First-principles data

Formula & Symmetry & Functional & Result \\
\hline
CuZnSi & P63/mmc & r2SCAN & net transport spin polarization along the majority-spin direction 0.00 %; min. plasma freq. over all directions 7.77 eV; maximum plasma frequency over all directions 10.34 eV; ρλ product 7.8 10⁻¹⁶ Ω m²; resistivity–mean free path product along the most favorable axis 5.8 10⁻¹⁶ Ω m²; (ρλ)_max (worst axis) 9.5 10⁻¹⁶ Ω m² \\
Ta$_{16}$B$_{15}$ & #63 & r2SCAN & ρ 14.29 g/cm^3; energy relative to competing phases 4 meV/atom; E$_{coh}$ 7.96 eV/atom; DOS(E$_{F}$) 0.19 per eV per atom \\